IrCo4Ni (space group P3m1) was studied in PBEsol (remark: doubtful), where its magnetocrystalline anisotropy per atom (positive favours an easy axis over an easy plane) equals 0.401 meV/atom and its magnetocrystalline anisotropy constant K (K > 0 for an easy axis) equals 5.700 MJ/m³.
Co1 Ir1 Ni1 V1 (space group Pmmm) was studied in LDA (remark: doubtful), where its magnetocrystalline anisotropy per atom (positive favours an easy axis over an easy plane) equals -0.026 meV/atom and its magnetocrystalline anisotropy constant K (K > 0 for an easy axis) equals -0.369 MJ/m³.
Co4 Fe1 Pt1 (space group Pmm2) was studied in PBEsol (remark: doubtful), where its magnetocrystalline anisotropy per atom (positive favours an easy axis over an easy plane) equals 0.090 meV/atom and its magnetocrystalline anisotropy constant K (K > 0 for an easy axis) equals 1.255 MJ/m³.
Co1 In2 Sc3 (space group P4/mmm) (under 10 GPa) was studied in PBEsol (remark: doubtful: differences from other cells or methods may come from unequal k-meshes, smearings or other settings), where its magnetocrystalline anisotropy per atom (positive favours an easy axis over an easy plane) equals 0.000 meV/atom and its magnetocrystalline anisotropy constant K (K > 0 for an easy axis) equals 0.004 MJ/m³.
Within PBEsol, Hg1 Ni1 Pt4 (space group P4/mmm) (lattice fixed to that of Pt4NiZn) (remark: doubtful) is found to have a magnetocrystalline anisotropy per atom (positive favours an easy axis over an easy plane) of -0.063 meV/atom and a magnetocrystalline anisotropy constant K (K > 0 for an easy axis) of -0.720 MJ/m³.
Within PBEsol, Cd2 Fe3 In1 (space group P4/mmm) (remark: doubtful) is found to have a magnetocrystalline anisotropy per atom (positive favours an easy axis over an easy plane) of -0.177 meV/atom.
FePt2Zn (space group P4/mmm) (+2.4% biaxial strain in the (001) plane, other dimensions held) was studied in LDA (remark: doubtful), where its magnetocrystalline anisotropy per atom (positive favours an easy axis over an easy plane) equals 0.045 meV/atom and its magnetocrystalline anisotropy constant K (K > 0 for an easy axis) equals 0.521 MJ/m³.
Within PBEsol, Y3FeIn5 (space group P-62m) (remark: not the ground state; doubtful) is found to have a magnetocrystalline anisotropy per atom (positive favours an easy axis over an easy plane) of 0.109 meV/atom and an orbital moment m_orb of the most strongly magnetic element of 0.181 μB.
Within rev-vdW-DF2, Fe1 Ni1 Se1 (space group P-3m1) (lattice fixed to that of FeNiTe) (remark: doubtful: a control may not isolate what it is meant to, or may not be quite as described) is found to have a magnetocrystalline anisotropy per atom (positive favours an easy axis over an easy plane) of 0.013 meV/atom and a magnetocrystalline anisotropy constant K (K > 0 for an easy axis) of 0.120 MJ/m³.
Co1 Pt5 (space group P4/mmm) was studied in BEEF-vdW (remark: doubtful), where its magnetocrystalline anisotropy per atom (positive favours an easy axis over an easy plane) equals 0.015 meV/atom, its magnetocrystalline anisotropy constant K (K > 0 for an easy axis) equals 0.154 MJ/m³ and its orbital moment m_orb of the most strongly magnetic element equals 0.067 μB.
Within PBEsol, Cr1 Ir7 (space group Fm-3m) ((111) biaxial strain, ε = -1.5%) (remark: doubtful) is found to have a magnetocrystalline anisotropy per atom (positive favours an easy axis over an easy plane) of 0.011 meV/atom.
W2FeB2 (space group P4/mbm) (+1.5% uniaxial strain along [001]) was studied in PBEsol (remark: doubtful), where its magnetocrystalline anisotropy per atom (positive favours an easy axis over an easy plane) equals 0.114 meV/atom and its magnetocrystalline anisotropy constant K (K > 0 for an easy axis) equals 1.761 MJ/m³.